DFT results

| compound | system | theory | remark | average inclination of the tails to the substrate normal [°] |
|---|---|---|---|---|
| unmodified NiAl (110) surface | ordered monolayer of the amine C6H7N (R-NH2 → RNH2*, R = phenyl), 3.46 molecules per nm², 2 per cell | rev-vdW-DF2 | this kind of calculation missed its lab check; such tilts were far too large | 45.5 |
| unmodified RuAl (110) surface | ordered monolayer of the thiol C6H5F9S (R-SH → RS* + ½ H2, R = 1H,1H,2H,2H-perfluorohexyl), 2.28 molecules per nm², 2 per cell | rev-vdW-DF2 | this kind of calculation missed its lab check; r2SCAN+rVV10's magnetism here may be an artefact; such tilts were far too large | 62.5 |
| unmodified MgO (100) surface | ordered monolayer of the phosphonic acid C12H27O3P (R-PO(OH)2 → RPO3H* + H*, R = dodecyl, H* on a surface anion), 3.25 molecules per nm², 2 per cell | rev-vdW-DF2 | this kind of calculation missed its lab check; such tilts were far too large | 54.5 |
| clean rutile GeO<sub>2</sub>(110) | ordered monolayer of the amine C12H27N (R-NH2 → RNH2*, R = dodecyl), 4.2 molecules per nm², 3 per cell | rev-vdW-DF2 | this kind of calculation missed its lab check; sensitive to the slab's thickness; such tilts were far too large; not every molecule is bonded to the surface | 42 |
| unmodified GaN (10-10) surface | ordered monolayer of C6H6O (R-OH → RO* + H*, R = phenyl, H* on a surface anion), 2.43 molecules per nm², 2 per cell | rev-vdW-DF2 | this kind of calculation missed its lab check; such tilts were far too large | 66 |
| bare α-Al2O3(1-102) | ordered monolayer of the thiol C6H6S (R-SH → RS* + H*, R = phenyl, H* on a surface anion), 4.11 molecules per nm², 2 per cell | rev-vdW-DF2 | this kind of calculation missed its lab check; such tilts were far too large | 41 |
| bare Ti(0001) surface | ordered monolayer of the amine C12H27N (R-NH2 → RNH2*, R = dodecyl), 3.85 molecules per nm², 2 per cell | rev-vdW-DF2 | this kind of calculation missed its lab check; r2SCAN+rVV10's magnetism here may be an artefact; such tilts were far too large; without spin, though the layer may be magnetic | 49 |
| bare Au(111) | ordered monolayer of the amine C6H7N (R-NH2 → RNH2*, R = phenyl), 4.58 molecules per nm², 2 per cell | rev-vdW-DF2 | this kind of calculation missed its lab check; such tilts were far too large; without the herringbone reconstruction; no molecule is bonded to the surface | 44 |